Calculated properties

| formula | space group | method | result |
|---|---|---|---|
| Ca3Zr2As3 | #139 | DFT-r2SCAN | maximum local magnetic moment 0.32 μB; net magnetization 0.00 T; spin polarization ratio at the Fermi energy (absolute value) 0.00 %; energy change from FM to the most stable non-FM ordering -7.1 meV per magnetic atom |
| Ca4Ni10H13 | P4/nmm | DFT-r2SCAN | formation energy per atom -0.35 eV per atom |